Simulation summary

Formula & Space group & Case & Theory & Mean atomic volume [A^3/atom] \\
\hline
rhombohedral GaAl2B2Sb5 & R3m & -1% strain applied along the [0001] axis & r²SCAN & 25 \\
orthorhombic NbMoCuAl5 & Pmm2 & - & r²SCAN & 15 \\